{"compound": "clean (0001) face of Al2O3 in the alpha phase", "system": "surface Al atom (bonded to 5 O; 0.7 Å below the adsorbate-free surface's top heavy atom) beside reacted AlMe3 (split into CH3Al (on O) and 2 × CH3 (on Al)), θ = 0.73 nm⁻²", "method": "PBEsol ΔSCF on r²SCAN+rVV10 geometries", "remark": "its lab check passed, but had no case like this; its calibration, in a metal, may not carry over; other products may be lower", "Al 2p3/2 BE (vs. E_vac of the adsorbate-free surface, one-point calibration to experiment) [eV]": 78.50}